- Al₁₆Ag₁₅KTe₈Se₂₄(112̄) surface (space group P1, #1): r2SCAN E_surf 0.40 J/m²
- ZrSc₄O(711̄) surface (space group C2/c, #15): r2SCAN+rVV10 E_surf 1.62 J/m²
- L10 silver antimony ditelluride(210) surface: RPBE (remark: perhaps lowered by a distortion) E_surf 0.04 J/m²
- SnLi₂N₂(103) surface (space group I4̄2d, #122): r2SCAN E_surf 1.37 J/m²
- Al₁₆Pd₇Sc₆(111) surface (space group Fm3̄m, #225): r2SCAN E_surf 1.45 J/m²
- W₅Ta₂(0001) surface (space group R3̄m, #166): LDA E_surf 3.83 J/m²
- Pd5Au7 (space group C2/m), (20-1) surface: RPBE E_surf 0.86 J/m²
- LiGe₃AsTe₅(101) surface (space group Cm, #8): r2SCAN+rVV10 E_surf 0.38 J/m²
- CrGa₁₅Si₁₆O₄₈(111̄) surface (space group Cm, #8): r2SCAN E_surf 1.20 J/m²
- AgCu₄Sc(331) surface (space group F4̄3m, #216): r2SCAN E_surf 1.70 J/m²
- IrRh₅Hf₄(112̄) surface (space group C2/m, #12): r2SCAN E_surf 2.10 J/m²
- InSbO₃(110) surface (space group Pna2₁, #33): r2SCAN E_surf 0.70 J/m²
- AuEr₂(001) surface (space group Pnma, #62): r2SCAN E_surf 1.25 J/m²
- Cd₅OS₄(100) surface (space group I4̄m2, #119): r2SCAN+rVV10 E_surf 0.61 J/m²
- InBiS₂(101) surface (space group P2₁/m, #11): r2SCAN E_surf 0.43 J/m²
- NbTe₃(010) surface (space group Cmcm, #63): r2SCAN+D4 E_surf 0.20 J/m²
- In₂NbTi₃N₂(0001) surface (space group P3m1, #156): LDA E_surf 2.00 J/m²
- V3W4Mo4 (space group C2/m), (311) surface: r2SCAN E_surf 3.22 J/m²
- InPt₂Y(213̄0) surface (space group P6₃/mmc, #194): r2SCAN E_surf 1.38 J/m²
- LuAl3C3 (space group P63/mmc), (10-10) surface: r2SCAN E_surf 1.96 J/m²
- inverse spinel nickel gallium oxide(211) surface (space group Imma, #74): r2SCAN+U (remark: may be polar) E_surf 1.67 J/m²
- Ti₂ZnMgO₆(101̄4) surface (space group R3, #146): r2SCAN E_surf 1.06 J/m²
- AgCu₄Zr(311) surface (space group F4̄3m, #216): PBEsol E_surf 1.93 J/m²
- SbO₅P(221̄) surface (space group C2/c, #15): r2SCAN (remark: may be polar) E_surf 1.31 J/m²
- ZrFe4Al (space group F-43m), (311) surface: r2SCAN E_surf 2.12 J/m²
- GaIrNb₆(312) surface (space group Pm3̄, #200): r2SCAN E_surf 2.55 J/m²
- SnGaLa(101̄1) surface (space group P3m1, #156): r2SCAN+rVV10 E_surf 1.00 J/m²
- C₃AsN₃F₈(010) surface (space group C2/c, #15): r2SCAN+rVV10 E_surf 0.14 J/m²
- Au2TlBi2 (space group P4/nmm), (100) surface: r2SCAN+rVV10 E_surf 0.41 J/m²
- InHf4N3 (space group P63/mmc), (10-10) surface: r2SCAN E_surf 1.91 J/m²
- Zr₃Se(110) surface (space group P4₂/n, #86): r2SCAN E_surf 1.43 J/m²
- ZrTiMo (space group Imma), (101) surface: r2SCAN E_surf 2.17 J/m²